Calculated properties

Cu2Si2U in No. 129 was studied in DFT (r2SCAN) (remark: doubtful: it includes the strain energy of another functional's geometry), where its E_form equals -0.35 eV atom⁻¹. Within DFT (r2SCAN), Sn5Pb3Si2 in Imm2 (-3% biaxial strain in the (010) plane) is found to have a longest Si bond length in the first coordination shell of 2.714 Å and an out-of-plane strain normal to (010) of 2.685 %. Within SCAN+rVV10, ordered Hf0.75Zr0.25O2 in No. 111 is found to have an atomic volume of 10.9 Å³ per atom. Within PET-OMAD-S (machine-learned potential), Zr2InN in R3m is found to have a bulk elastic modulus of 128 GPa. TiW2CuCo8 in P3m1 was studied in MACE-MPA-0 (machine-learned potential), where its bulk elastic modulus equals 203 GPa. Within PET-MAD-S 1.6+D3(BJ) (machine-learned potential), Br3FH2Y2 in No. 156 is found to have an E_form of -2.18 eV atom⁻¹. Within vdW-DF, Al3BGaP5 in No. 160 (lattice parameters set to GaAl3BAs5 values) is found to have a calculated VBM–CBM gap of 0.88 eV. Within DFT (PBEsol), Hg5MgSeTe5 in No. 156 ([1-100] axis strained uniaxially by -2.25%) is found to have an optical constant n at 193 nm of 1.319 and an extinction coefficient κ (λ = 193 nm) of 2.120. FeHf3 in No. 62 was studied in DFT (PBEsol), where its E_form equals -0.15 eV atom⁻¹. Within HSEsol, SiTa6W in No. 200 is found to have an atomic volume of 16.9 Å³ per atom. Within DFT (r2SCAN), Ag2Si2Y in No. 139 is found to have an atomic volume of 18.4 Å³ per atom. Within DFT (PBEsol), MoNb7 in No. 123 (biaxially strained by -1.5% in the (110) plane) is found to have a calculated VBM–CBM gap of 0.00 eV. Within DFT (PBEsol), I3Y in No. 176 is found to have a calculated lowest direct bandgap of 2.096 eV. Within DFT (r2SCAN), AlBi2GaSn in No. 131 (remark: doubtful: it includes the strain energy of another functional's geometry) is found to have a configurational energy (P4/nmm ordering taken as zero) of 0.909 meV per atom. Within DFT (PBEsol), SeSnTe in No. 24 (remark: doubtful: it relaxed to a cell whose proportions differ from the given one's by over 8%) is found to have an E_form of -0.15 eV atom⁻¹. Ca5Ga2P4 in No. 64 (pressure: 4 GPa) was studied in DFT (r2SCAN), where its unit-cell edge length a equals 5.511 Å, its cell parameter along the b axis equals 12.42 Å, its length of lattice vector c equals 15.93 Å, its ρ_calc equals 2.824 g cm⁻³, its mean nearest-neighbour (NN) spacing equals 2.555 Å and its minimum distance from P to its nearest neighbors equals 2.402 Å.